the gas-phase oxidative addition NbHCp2 + H2 → NbH3Cp2 was studied in ωB97M-V on a saddle from the learned potential OrbMol-v2 (remark: not checked against measurements; DFT didn't confirm this saddle), where its transition-state electronic energy relative to the separated reactants, triplet path equals 255.8 kJ mol⁻¹.